Compound; Case; Theory; Result
the gas-phase ligand exchange SiH2(CH2CH3)(N(CH3)2) + Zn(C2H5)2 → SiH(CH2CH3)2(N(CH3)2) + ZnH(C2H5); -; ωB97X-D3(BJ); "activation entropy at 298 K and 1 bar (from separated reactants, singlet path) -212.3 J/(mol K); zero-point contribution to the activation enthalpy (from separated reactants, singlet path) 4.8 kJ/mol"
gas-phase ligand exchange SiH(N(CH3)2)3 + GeH4 ⟶ SiH2(N(CH3)2)2 + GeH3N(CH3)2; -; ωB97X-D3(BJ); "activation entropy at 298 K and 1 bar (from separated reactants, singlet path) -166.8 J/(mol K); zero-point contribution to the activation enthalpy (from separated reactants, singlet path) 11.4 kJ/mol"
bimolecular metathesis of gaseous SiH(CH3)2(N(CH3)2) and BH3 to gaseous SiH2(CH3)(N(CH3)2) and BH2CH3; -; ωB97X-D3(BJ); "activation entropy at 298 K and 1 bar (from separated reactants, singlet path) -164.7 J/(mol K); zero-point contribution to the activation enthalpy (from separated reactants, singlet path) 16.9 kJ/mol"
the gas-phase ligand exchange Co(tmeda)Cl2 + SiH2I2 → Co(tmeda)ClI + SiH2ClI; tmeda: tetramethylethylenediamine; ωB97X-D3(BJ); "activation entropy at 298 K and 1 bar (from separated reactants, quartet path) -199.5 J/(mol K); zero-point contribution to the activation enthalpy (from separated reactants, quartet path) 4.6 kJ/mol"